Within HSE06 with spin–orbit coupling, the junction between InAsSb (Sb fraction 0.0625) and aluminum antimonide, coherently strained to (001)-oriented GaSb is found to have a CBO (second layer − the first layer) of 1.388 eV, a VBO (first layer − the second layer) of -0.140 eV, a calculated band gap of the first layer of 0.208 eV and a calculated band gap of the second layer of 1.456 eV.
the ScNiSi/3C-SiC(100) interface was studied in DFT-r2SCAN, where its interface energy per unit area equals 2.14 J/m2.
Within HSE06 with spin–orbit coupling, the junction between AlAsP (P fraction 0.375) and AlGaP (Al fraction 0.9375), coherently strained to (001)-oriented GaAs is found to have a CBO (second layer − the first layer) of -0.240 eV, a VBO (first layer − the second layer) of 0.176 eV, a calculated band gap of the first layer of 1.935 eV and a calculated band gap of the second layer of 1.870 eV.
the junction between β-Ga<sub>2</sub>O<sub>3</sub> and β-(Al<sub>0.125</sub>Ga<sub>0.875</sub>)<sub>2</sub>O<sub>3</sub>, coherently strained to (001)-oriented β-Ga<sub>2</sub>O<sub>3</sub> was studied in a dielectric-dependent hybrid with spin–orbit coupling (remark: this method failed a lab check: barrier for holes), where its VBO (first layer − the second layer) equals 0.014 eV.
Within DFT-r2SCAN, ScSi on Si(110), with segregated Sb is found to have an interface energy per unit area of 1.03 J/m2.
P-62m TaN(10-11) on P-421m BaSe3(001) was studied in r2SCAN+rVV10 with HSE06 band edges (remark: this method failed a lab check: a barrier's change between two metals on one substrate), where its E<sub>c</sub> − E<sub>F</sub> at the interface equals 0.75 eV and its E<sub>F</sub> − E<sub>v</sub> at the interface equals 1.11 eV.
Within r2SCAN with HSE06 band edges, the titanium diboride/6H-SiC(000-1) interface (remark: this method failed its lab check) is found to have an E<sub>c</sub> − E<sub>F</sub> at the interface of 0.24 eV and an E<sub>F</sub> − E<sub>v</sub> at the interface of 2.67 eV.
Within r2SCAN+rVV10, titanium nickel tin (110) with a Ru<sub>2</sub>Si(010) overlayer is found to have a minimum interfacial distance of 2.36 Å and an interface dipole barrier of 0.63 eV.
Pm-3m BaSnO3(110) on Pnma LaScO3(001) was studied in r2SCAN+rVV10, where its work of separation (WoS) equals 3.24 J/m2, its minimum interfacial distance equals 2.03 Å and its interface dipole barrier equals 0.16 eV.
pentatungsten trisilicide (100) with a zirconium(10-10) overlayer was studied in r2SCAN+rVV10, where its work of separation (WoS) equals 3.57 J/m2, its minimum interfacial distance equals 2.57 Å and its contact potential difference Φ(film) − Φ(substrate) equals -0.75 eV.
Zr3Hf on amorphous ZrO2 was studied in DFT-r2SCAN (remark: a learned potential made the glass), where its vacuum work function of the separated metal slab equals 3.509 eV and its unrelaxed W<sub>sep</sub> equals 4.217 J/m2.
Within r2SCAN+rVV10, the Zr<sub>5</sub>P<sub>2</sub>Se<sub>4</sub> bilayer (remark: this method failed a lab check: work of separation) is found to have a reversible work of separation per unit interface area of 0.384 J/m2.